With B3LYP-D4/C-PCM with 12 explicit outer waters, we obtain for aqueous [WOF5]²⁻ (octahedral, doublet) an av. W–F bond distance of 2.001 Å, an average W–O(oxo) bond length of 1.729 Å, a number of H-bonds donated to outer-shell waters of 0.00 and a number of H-bonds accepted by the solute from the outer waters of 7.